PET-OMat-S (machine-learned potential) predicts that a neutral Si vacancy defect (Vac_Si) in trigonal Hf6Si2P (space group P31m) (54-atom cell, chemical potentials of the pure elements) has an E_f of 3.26 eV.